r2SCAN ΔSCF on r2SCAN+rVV10 geometries gives an F atom (in F5W; bonded to W; F-W 1.89 Å) of the adsorbed product of the step WF6 → WF5* + F* on clean InAs(110) (0.64 nm⁻² coverage) (remark: not checked against measurements; the product may have lower forms) an initial-state part of the F 1s shift (relative to F bonded to W in gaseous WF6) of -1.69 eV. r2SCAN ΔSCF on r2SCAN+rVV10 geometries gives an F atom (in F5Mo; bonded to Mo, and to Sn of the surface) of reacted MoF6 (split into F5Mo (on O and Sn) and F (on Sn)) on bare rutile SnO2(110) (coverage 0.78 per nm²) (remark: not checked against measurements; other products may be lower) an initial-state part of the F 1s shift (relative to F bonded to Mo in gaseous MoF6) of -0.07 eV.